DFT results

When a Ge vacancy near the interface of SiO2 on Si0.75Ge0.25(001) strained to Si (4.7 Å into the Si0.75Ge0.25 from interface 2, at a site bonded to 1 Ge + 3 Si) is calculated with HISS (remark: one site in one model; a nearby site is lower; a lower state of another sort isn't counted; the defect moves or rebonds away from this site; not converged with the cell's size; the same calculation in HSE06 missed its lab check), the 0/-1 trap level above the Si₀.₇₅Ge₀.₂₅ valence band edge is 0.39 eV.